First-principles data

[DFT-r2SCAN] body-centered tetragonal Sn (I4/mmm), biaxial ε_∥ = +2.4%, (110) plane (remark: doubtful): E_strained − E_unstrained = 4.800 meV atom⁻¹
[rigid-ion Morse (force field)] MgZn2O3 (P63mc), +1% biaxial strain in the (10-10) plane: E_strained − E_unstrained = 1.030 meV atom⁻¹, mean biaxial stress (tension positive) = 1.429 GPa
[MACE-MPA-0 (machine-learned potential)] WMoTe₄, atomically thin sheet, ε = +2% along the shortest lattice translation, zero transverse strain: E_strained − E_unstrained = 2.915 meV atom⁻¹, uniaxial stress as force per unit width (positive for tension) = 1.247 N/m
[CHGNet 0.3.0 (machine-learned potential)] LaNi₃ (R3̄m), biaxial ε_∥ = -0.5%, (0001) plane: E_strained − E_unstrained = 0.372 meV atom⁻¹, mean biaxial stress (tension positive) = -0.767 GPa
[rigid-ion Morse (force field)] Mg₅ZnO₆ (C2/m), ε_[100] = -1.2%, uniaxial: E_strained − E_unstrained = 1.096 meV atom⁻¹, uniaxial stress (tension positive) = -3.154 GPa
[PBE+D3(BJ)] SnCl₄ (P2/c), +2.4% biaxial strain in (001), no Poisson relaxation: E_strained − E_unstrained = 1.209 meV atom⁻¹, mean biaxial stress (tension positive) = 0.434 GPa
[MACE-MPA-0 (machine-learned potential)] In₂CTe (R3m), biaxial ε_∥ = -2%, (0001) plane: E_strained − E_unstrained = 5.954 meV atom⁻¹, mean biaxial stress (tension positive) = -1.942 GPa
[SevenNet-0 (machine-learned potential)] wurtzite InSb, ε_[11̄00] = -0.8%, uniaxial: E_strained − E_unstrained = 0.256 meV atom⁻¹, uniaxial stress (tension positive) = -0.279 GPa
[PET-OMAD-S (machine-learned potential)] HfNi₄Sn (F4̄3m), biaxial ε_∥ = -2%, (001) plane: E_strained − E_unstrained = 7.263 meV atom⁻¹, mean biaxial stress (tension positive) = -4.519 GPa
[DFT-PBE] KO₃Cl (Pnma), applied [001]–[100] shear of +4.5%: E_strained − E_unstrained = 0.744 meV atom⁻¹, shear stress component = 0.279 GPa
[PBE+D3(BJ)] InVN2Cl2 (Cm), -1% biaxial strain in the (100) plane: E_strained − E_unstrained = 1.587 meV atom⁻¹, mean biaxial stress (tension positive) = -1.211 GPa
[RPBE] InGaO₃ (R32), biaxial ε_∥ = -1.2%, (0001) plane: E_strained − E_unstrained = 3.632 meV atom⁻¹, mean biaxial stress (tension positive) = -4.020 GPa
[PET-OMat-S (machine-learned potential)] Cu₆InBi (Pmm2), biaxial ε_∥ = +2.4%, (001) plane: E_strained − E_unstrained = 5.529 meV atom⁻¹, mean biaxial stress (tension positive) = 2.293 GPa
[PET-OMat-S (machine-learned potential)] RuWO5 (I4mm), +1.5% shear strain between [100] and [001]: E_strained − E_unstrained = 0.253 meV atom⁻¹, shear stress component = 0.271 GPa
[DFT (LDA)] InGaSe₂ (R3m), ε = +4.5% along [11̄00], all other strain components zero: E_strained − E_unstrained = 12.66 meV atom⁻¹, uniaxial stress (tension positive) = 3.361 GPa
[DFT-PBEsol] GaAlP₂ (R3m), +3.6% biaxial strain in (0001), no Poisson relaxation: E_strained − E_unstrained = 31.75 meV atom⁻¹, mean biaxial stress (tension positive) = 6.537 GPa
[Stillinger-Weber (force field)] Hg₄Zn₄S₇Se (P3m1), ε = -4.5% along [0001], all other strain components zero: E_strained − E_unstrained = 20.01 meV atom⁻¹, uniaxial stress (tension positive) = -6.438 GPa
[MACE-MPA-0+D3(BJ) (machine-learned potential)] InSbSe₃ (R3m), biaxial ε_∥ = -1.5%, (0001) plane: E_strained − E_unstrained = 3.436 meV atom⁻¹, mean biaxial stress (tension positive) = -1.469 GPa
[PET-OMat-S (machine-learned potential)] TiSi2C3 (I-4m2), +2% biaxial strain in the (001) plane, other dimensions held: E_strained − E_unstrained = 11.52 meV atom⁻¹, mean biaxial stress (tension positive) = 7.738 GPa
[DFT-PBE] MgZnO₂ (R3m), +1.5% biaxial strain in (0001), no Poisson relaxation: E_strained − E_unstrained = 4.739 meV atom⁻¹, mean biaxial stress (tension positive) = 4.191 GPa
[MACE-MPA-0 (machine-learned potential)] Sc₂InGaO₆ (R3), +1.5% biaxial strain in (0001), no Poisson relaxation: E_strained − E_unstrained = 6.727 meV atom⁻¹, mean biaxial stress (tension positive) = 5.887 GPa
[MACE-MPA-0 (machine-learned potential)] MgCdGa₄O₈ (F4̄3m), ε = +2% along [110], all other strain components zero: E_strained − E_unstrained = 3.546 meV atom⁻¹, uniaxial stress (tension positive) = 4.933 GPa
[DFT-PBEsol] Zr₄CP₄ (I4/mmm), biaxial ε_∥ = -0.75%, (001) plane: E_strained − E_unstrained = 1.460 meV atom⁻¹, mean biaxial stress (tension positive) = -1.323 GPa
[PET-OMat-S (machine-learned potential)] Nb₂CN (P3m1), ε_[11̄00] = +1.2%, uniaxial: E_strained − E_unstrained = 0.916 meV atom⁻¹, uniaxial stress (tension positive) = 1.436 GPa
[PET-OMat-S (machine-learned potential)] ilmenite-type MnSnO₃, +3% biaxial strain in (0001), no Poisson relaxation: E_strained − E_unstrained = 24.55 meV atom⁻¹, mean biaxial stress (tension positive) = 9.770 GPa
[MEAM (force field)] MnFeCo₂Ni₄ (Pmm2), biaxial ε_∥ = +1.5%, (001) plane: E_strained − E_unstrained = 3.769 meV atom⁻¹, mean biaxial stress (tension positive) = 3.491 GPa
[DFT-PBE] Sr₂AlTaO₆ (P4/mmm), biaxial ε_∥ = +1.5%, (001) plane: E_strained − E_unstrained = 5.983 meV atom⁻¹, mean biaxial stress (tension positive) = 5.175 GPa
[EAM (force field)] Co₂PtNi (Cmmm), ε_[001] = -0.75%, uniaxial: E_strained − E_unstrained = 0.370 meV atom⁻¹, uniaxial stress (tension positive) = -1.291 GPa
[PET-MAD-S 1.6 (machine-learned potential)] InGa₂AlSe₆ (R3), biaxial ε_∥ = -1.6%, (0001) plane: E_strained − E_unstrained = 5.366 meV atom⁻¹, mean biaxial stress (tension positive) = -2.479 GPa
[PET-OMAD-S (machine-learned potential)] Cd₄S₃Se (P4̄3m), ε_[110] = +2%, uniaxial: E_strained − E_unstrained = 1.401 meV atom⁻¹, uniaxial stress (tension positive) = 0.898 GPa
[DFT-HSE06] hexagonal Gd2O3 (P-3m1), +1% biaxial strain in the (0001) plane (remark: doubtful: it includes the strain energy of another functional's geometry): E_strained − E_unstrained = -0.422 meV atom⁻¹
[MACE-MPA-0+D3(BJ) (machine-learned potential)] ScTaO₄ (Cmmm), biaxial ε_∥ = -1.6%, (001) plane: E_strained − E_unstrained = 7.145 meV atom⁻¹, mean biaxial stress (tension positive) = -6.097 GPa